DFT results

[ωB97M-V//ωB97X-D3(BJ)] gaseous Mo(GeH3O)(OH)Cl2: 2S + 1 of the lowest-energy spin state = 3